DFT results

r2SCAN+U shifted to the HSE06 gap run on SrCoPuO5 [C2/c] finished: refractive index n along [010] at λ = 589 nm = 2.40, refractive index at 589 nm for light polarized almost perpendicular to the bc plane = 2.44, index of refraction at 589 nm for light polarized 8° from the c-axis = 2.68
r2SCAN+U shifted to the HSE06 gap run on LaTiSi2O7 [C2] finished: refractive index along c* at a wavelength of 589 nm = 1.79, refractive index n along [010] at λ = 589 nm = 1.83, n (E ∥ a, λ = 589 nm) = 1.86
r2SCAN shifted to the HSE06 gap run on Li2PbO3 (lithium metaplumbate) [C2/c] finished: index of refraction at 589 nm for light polarized 23° from the c-axis = 2.11, refractive index n along [010] at λ = 589 nm = 2.14, n(589 nm) at 13° from the a axis = 2.14
r2SCAN shifted to the HSE06 gap run on calcium aluminum sulfide (CaAl4S7) [Pmn2_1] finished: n (E ∥ a, λ = 589 nm) = 2.19, refractive index n along [010] at λ = 589 nm = 2.18, refractive index along the c axis at 589 nm = 2.19
r2SCAN shifted to the HSE06 gap run on K2Co3S4 [Fmmm] finished: n (E ∥ a, λ = 589 nm) = 2.96, refractive index n along [010] at λ = 589 nm = 2.94, refractive index along the c axis at 589 nm = 2.43
r2SCAN shifted to the HSE06 gap run on Y2Hf2O5S2 [I4/mmm] finished: index of refraction at 589 nm for light polarized perpendicular to the c-axis = 2.25, refractive index along the c axis at 589 nm = 2.24
r2SCAN+rVV10 shifted to the HSE06 gap run on C17H13FO4S [P-1] finished: n(589 nm) at 19° from the a axis = 1.61, index of refraction at 33° to the b-axis for a wavelength of 589 nm = 1.96, index of refraction at 589 nm for light polarized 27° from the c-axis = 2.46
r2SCAN+U shifted to the HSE06 gap run on lanthanum cobalt chromium oxide (La4Co3CrO12) [P-1] finished: index of refraction at 589 nm for light polarized 22° from the c-axis = 2.46, n(589 nm) at 22° from the a axis = 2.47, index of refraction at 589 nm for light polarized almost perpendicular to the ac-plane = 2.50
r2SCAN+rVV10 shifted to the HSE06 gap run on K3Pb2PaS6 [C2/m] finished: refractive index along c* at a wavelength of 589 nm = 2.31, refractive index n along [010] at λ = 589 nm = 2.59, n (E ∥ a, λ = 589 nm) = 2.60
r2SCAN shifted to the HSE06 gap run on MnPaSeS2 [P2_1/m] finished: refractive index n along [010] at λ = 589 nm = 2.29, n(589 nm) at 33° from the a axis = 3.15, index of refraction at 589 nm for light polarized 54° from the c-axis = 3.34
r2SCAN+rVV10 shifted to the HSE06 gap run on C12H8N2O4Pd [P21/c] finished: n(589 nm) at 24° from the a axis = 1.60, index of refraction at 589 nm for light polarized 25° from the c-axis = 2.09, refractive index n along [010] at λ = 589 nm = 2.11
r2SCAN+rVV10 shifted to the HSE06 gap run on Cs3Mg2Br5Cl2 [I4/mmm] finished: index of refraction at 589 nm for light polarized perpendicular to the c-axis = 1.78, refractive index along the c axis at 589 nm = 1.77
r2SCAN+rVV10 shifted to the HSE06 gap run on potassium barium cadmium telluride (K2BaCd2Te4) [C2/m] finished: n(589 nm) at 4° from the a axis = 2.62, refractive index n along [010] at λ = 589 nm = 2.68, refractive index approximately perpendicular to (001) at a wavelength of 589 nm = 2.84
r2SCAN+U shifted to the HSE06 gap run on MnV2O6 (manganese metavanadate) [P-31m] finished: index of refraction at 589 nm for light polarized perpendicular to the c-axis = 4.47, refractive index along the c axis at 589 nm = 4.53
r2SCAN+rVV10 shifted to the HSE06 gap run on C10H12N2OS2 [P-1] finished: n(589 nm) at 42° from the a axis = 1.60, refractive index approximately perpendicular to (001) at a wavelength of 589 nm = 1.97, index of refraction at 41° to the b-axis for a wavelength of 589 nm = 2.63
r2SCAN+rVV10 shifted to the HSE06 gap run on Cs2AgCl2F2 [Cmce] finished: n (E ∥ a, λ = 589 nm) = 1.97, refractive index n along [010] at λ = 589 nm = 1.85, refractive index along the c axis at 589 nm = 1.85
r2SCAN shifted to the HSE06 gap run on rubidium zirconium tungsten oxide (Rb2ZrW3O12) [C2] finished: refractive index n along [010] at λ = 589 nm = 2.00, index of refraction at 589 nm for light polarized 54° from the c-axis = 2.06, n(589 nm) at 19° from the a axis = 2.11
r2SCAN shifted to the HSE06 gap run on barium strontium tungsten nitride (BaSr2WN4) [Pbca] finished: n (E ∥ a, λ = 589 nm) = 2.33, refractive index n along [010] at λ = 589 nm = 2.38, refractive index along the c axis at 589 nm = 2.39
r2SCAN+rVV10 shifted to the HSE06 gap run on lithium lead uranium sulfide (Li2Pb2US6) [C2/m] finished: refractive index approximately perpendicular to (001) at a wavelength of 589 nm = 2.64, n(589 nm) at 5° from the a axis = 3.01, refractive index n along [010] at λ = 589 nm = 3.09
r2SCAN shifted to the HSE06 gap run on silver magnesium indium fluoride (AgMgInF6) [P4_2nm] finished: index of refraction at 589 nm for light polarized perpendicular to the c-axis = 1.51, refractive index along the c axis at 589 nm = 1.53
r2SCAN shifted to the HSE06 gap run on Ba(ClO3)2 (barium chlorate) [Fdd2] finished: n (E ∥ a, λ = 589 nm) = 1.68, refractive index n along [010] at λ = 589 nm = 1.69, refractive index along the c axis at 589 nm = 1.61
r2SCAN+rVV10 shifted to the HSE06 gap run on MnSb4Se7 [Cm] finished: index of refraction at 589 nm for light polarized 32° from the c-axis = 4.11, refractive index n along [010] at λ = 589 nm = 4.81, n(589 nm) at 19° from the a axis = 4.82
r2SCAN+rVV10 shifted to the HSE06 gap run on Cd3PCl3 [P-3m1] finished: index of refraction at 589 nm for light polarized perpendicular to the c-axis = 2.19, refractive index along the c axis at 589 nm = 2.27
r2SCAN+rVV10 shifted to the HSE06 gap run on Li3NdHo2Te6 [C2/m] finished: refractive index along c* at a wavelength of 589 nm = 3.00, refractive index n along [010] at λ = 589 nm = 3.26, n (E ∥ a, λ = 589 nm) = 3.26